Within PW91, ZnCdSi2O6 in #8 (remark: doubtful: it includes the strain energy of another functional's geometry) is found to have an excess enthalpy over a mechanical mixture of C2/m ZnSiO3 and C2/m CdSiO3 of 3.218 meV/atom.